compound, system, functional, remark, result
amorphous SiO2 with 4.1 OH per nm², "band of the Si-O stretch of OH bonded to Si (mixed with the motion of the slab's own bonds; Si-O stretch of O bonded to Mo and Si; the lower in wavenumber of 2 such; 5 modes per cell) at the reacting site after the step O-H* + O-MoCl4* → (O)2MoCl3* + HCl (earlier: MoCl5 binds at O-H and loses Cl as HCl), 1.5 nm² cell", r2SCAN+rVV10, "such values missed their lab check in r2SCAN+rVV10; one small patch, and a learned potential made the glass; the product may have lower forms", harmonic wavenumber of the band's lowest mode 936 cm-1; harmonic wavenumber of the band's highest mode 998 cm-1
otherwise pristine 2×1-reconstructed silicon (001) surface, "band of the bend of CH bonded to three Si (2 modes per cell) at the reacting site before the step Cl* + H* → HCl(g) (at the two atoms of one dimer (Si-Cl and C-H)), cell covering 2.4 square nanometres", r2SCAN+rVV10, -, harmonic wavenumber of the band's lowest mode 959 cm-1; harmonic wavenumber of the band's highest mode 964 cm-1
"GaAs(110), with one OH on each top Ga and one H on each top As", "band of the Ga-O stretch of OH bonded to Ga (3 modes per cell) at the reacting site after the step O-H* + SiMe3(NMe2) → O-SiMe3* + HNMe2, 1.4 nm² cell", r2SCAN+rVV10, the product may have lower forms, harmonic wavenumber of the band's lowest mode 610 cm-1; harmonic wavenumber of the band's highest mode 631 cm-1
pristine Ru(0001), "band of the rock of CH3 bonded to Pt (6 modes per cell) at the reacting site after the step Pt(MeCp)Me3 → C9H15Pt* + H* (Pt(MeCp)Me3 dissociates at a C-H bond of the ring's methyl), cell covering 1.0 square nanometres", r2SCAN+rVV10, such values missed their lab check in r2SCAN+rVV10; the product may have lower forms, harmonic wavenumber of the band's lowest mode 838 cm-1; harmonic wavenumber of the band's highest mode 880 cm-1
hydroxylated α-Al2O3(0001) surface with 15.3 bridging OH groups per nm², "band of the bend of OH bonded to two Al and Hf (the lower in wavenumber of 2 such; 2 modes per cell) at the reacting site before the step O-H* + O-Hf(OH)3* → (O)2Hf(OH)2* + H2O (earlier: HfCl4 binds at O-H and loses Cl as HCl, then H2O replaces the grafted group's Cl with OH, releasing HCl (three times)), cell covering 1.4 square nanometres", r2SCAN+rVV10, "such values missed their lab check in r2SCAN+rVV10; less sure, as it couples to atoms that were held", harmonic wavenumber of the band's lowest mode 860 cm-1; harmonic wavenumber of the band's highest mode 869 cm-1; harmonic wavenumber (as seen by a field normal to the surface) 860 cm-1; harmonic wavenumber (as seen by a field parallel to the surface) 866 cm-1
(0001) face of beta-Si3N4 carrying 6.0 OH sites and 6.0 NH sites per nm², "band of the umbrella of CH3 bonded to N (mixed with the antisymmetric deformation of CH3 bonded to N; 6 modes per cell) at the reacting site after the step O-H* + Hf(NMe2)4 → O-Hf(NMe2)3* + HNMe2, cell covering 1.5 square nanometres", r2SCAN+rVV10, such values missed their lab check in r2SCAN+rVV10; the product may have lower forms, harmonic wavenumber of the band's lowest mode 1418 cm-1; harmonic wavenumber of the band's highest mode 1457 cm-1
"zinc-blende ZnS(110) with 1 ML of H2S (one per surface Zn), one-third dissociated into SH and H", "band of the rock of SH2 bonded to Zn (the lower in wavenumber of 2 such; 2 modes per cell) at the reacting site after the step S-H* + MoO2Cl2 → S-MoO2Cl* + HCl, cell covering 1.2 square nanometres", r2SCAN+rVV10, the product may have lower forms, harmonic wavenumber of the band's lowest mode 584 cm-1; harmonic wavenumber of the band's highest mode 599 cm-1